First-principles data

[GGA-PBEsol] Mg₂TeSe in P4/nmm, superlattice with a 2 + 2 repeat (remark: doubtful): electron effective mass = 0.24 m0
[GGA-PBEsol] NiPtPd₂Si₄ in P1̄, superlattice with a 2 + 2 repeat: density of states within about 0.4 eV of the Fermi energy = 0.281 states/eV per atom
[GGA-PBE] In₂AlGaO₆ in R3, superlattice with a 1 + 1 repeat: mean atomic volume = 11 Å3/atom
[MACE-MPA-0+D3(BJ) (machine-learned potential)] WMoSe₄ in P6̄m2: formation energy from the elements = -0.6 eV per atom
[HSE] InGaSTe, 2D sheet, double layer, 180° relative rotation, S facing a hollow of the other layer (remark: doubtful): VBM depth below vacuum = 5.1 eV
[GGA-PBEsol] Zr₂Sn₂S₄SeTe₃ in Pm, superlattice with a 2 + 2 repeat: mean atomic volume = 27 Å3/atom
[DFT-LDA] MoWGe2Si2 in P4mm, 1 + 1 superlattice: density of states within about 0.4 eV of the Fermi energy = 0.186 states/eV per atom
[optB86b-vdW] SnSSe, 2D sheet, parallel bilayer, S-on-Se stacking (remark: doubtful): VBM depth below vacuum = 5.8 eV